{"formula": "ZnMoPt6", "sg": "P4/mmm", "xc": "PBEsol", "remark": "without LO-TO splitting", "highest phonon wavenumber at q = 0 (without LO–TO splitting) [cm⁻¹]": 216}
{"formula": "Sr2ZnTeO6", "sg": "C2/m, no. 12", "xc": "SevenNet-0 (machine-learned potential)", "Hill-averaged shear modulus GH [GPa]": 38.63, "Young's modulus (Voigt–Reuss–Hill average) [GPa]": 104.2, "ν_VRH": 0.349, "polycrystalline longitudinal sound velocity [km s⁻¹]": 5.318, "shear sound speed (polycrystalline) [km s⁻¹]": 2.558, "θD from elastic constants [K]": 363.6}